Formula; Case; Theory; Remark; Energy relative to the polar Pca21 phase [meV per formula unit]
Hf0.5Zr0.5O2 + 3.12 at.% Y + 3.12 at.% P (cation basis), orthorhombic Pbca, antipolar; stress-free, one quasi-random Hf15Zr15YPO64 cell; GGA-PBEsol; not checked against measurements; 1.3
monoclinic (P21/c) HfO2 with N on 1.56% of the anion sites and H on 1.56% of the anion sites; stress-free, Hf32O62NH cell; LDA; not checked against measurements; -56.9
ZrO2 + 3.12 at.% Al + 3.12 at.% V (cation basis), orthorhombic Pbca, antipolar; stress-free, one quasi-random Zr30AlVO64 cell; HSE06 on r²SCAN+rVV10 geometries; not checked against measurements; 15.8